Calculated properties

r²SCAN+U run on Cs3WF8 (No. 121) finished: m_e* in the ab plane = 4.0 m0, c-axis electron effective mass = 2.8 m0